Calculated properties

Q: What does PBE+D3(BJ) give for hexagonal WMo2VSe8 in P-6m2 (+1% (0001) biaxial strain)?
A: The volume per atom is 19.9 A^3/atom.

Task: estimate the PBEsol result for GaN (gallium(III) nitride).
Answer: E_form -0.58 eV atom⁻¹
Experiment gives it a formation enthalpy of -160 kJ/mol.

Q: What does LDA+U give for cubic Mg3CuO4 in Pm-3m?
A: The DOS within ~0.2 eV of E_F is 0.165 states/eV per atom.

Q: What does LDA give for an isolated sheet of In2SeS (remark: doubtful)?
A: The ionization potential is 6.46 eV.